Computed values

According to r2SCAN, NdMg2Ni9 (space group R-3m, #166) (remark: metallic, and in good metals electrons carry most of the heat) has a bulk over shear modulus of 2.10, a longitudinal sound speed of 5.60 km/s, a transverse sound speed of 3.02 km/s, a mean sound speed of 3.37 km/s, a Debye temperature of 424 K and a minimum lattice thermal conductivity of 1.2 W/(m K).

At the r2SCAN level, Ag2AlBS4 (space group I-4, #82) shows a bulk over shear modulus of 3.57, a longitudinal sound speed of 5.17 km/s, a transverse sound speed of 2.34 km/s, a mean sound speed of 2.63 km/s, a Debye temperature of 296 K and a minimum lattice thermal conductivity of 0.78 W/(m K).

At the r2SCAN+rVV10 level, C10H2N4O8Pb3 (space group C2/c, #15) shows a bulk over shear modulus of 1.89, a longitudinal sound speed of 3.05 km/s, a transverse sound speed of 1.70 km/s, a mean sound speed of 1.89 km/s, a Debye temperature of 240 K and a minimum lattice thermal conductivity of 0.65 W/(m K).

At the r2SCAN+U level, Ba2InWO6 (space group I4/mmm, #139) shows a bulk over shear modulus of 1.99, a longitudinal sound speed of 5.80 km/s, a transverse sound speed of 3.18 km/s, a mean sound speed of 3.55 km/s, a Debye temperature of 436 K and a minimum lattice thermal conductivity of 1.2 W/(m K).